Si dangling bond (backed by two O and one Si) with added NH2 near the interface of SiO2 on Si(110), a-SiO2 side of interface 1, d = 1.4 Å by HISS (remark: one site in one model; the site was built around H, so may be tight; a lower structure may be missing; not checked against measurements) → binding energy of NH2 at the defect relative to a free NH2 radical (positive if bound), same charge 0 before and after 4.47 eV, binding energy (positive if bound) relative to a free NH2 radical (Fermi level at the VBM of Si) 3.70 eV, binding energy (positive if bound) relative to a free NH2 radical (Fermi level at mid-gap of Si) 4.40 eV, binding energy (positive if bound) relative to a free NH2 radical (Fermi level at the CBM of Si) 4.47 eV
C dangling bond (backed by three Si) with added NH2 near the interface of SiO2 on the polar faces of 4H-SiC, 0.9 Å deep in 4H-SiC, interface 2, C-face (000-1) 4H-SiC/SiO2 by HSE06 hybrid DFT (remark: one site in one model; the site was built around H, so may be tight; a lower structure may be missing; not checked against measurements) → binding energy of NH2 at the defect relative to a free NH2 radical (positive if bound), same charge +1 before and after 3.56 eV, binding energy of NH2 at the defect relative to a free NH2 radical (positive if bound), same charge 0 before and after 2.80 eV, binding energy (positive if bound) relative to a free NH2 radical (Fermi level at the VBM of 4H-SiC) 3.42 eV, binding energy (positive if bound) relative to a free NH2 radical (Fermi level at mid-gap of 4H-SiC) 2.80 eV, binding energy (positive if bound) relative to a free NH2 radical (Fermi level at the CBM of 4H-SiC) 1.51 eV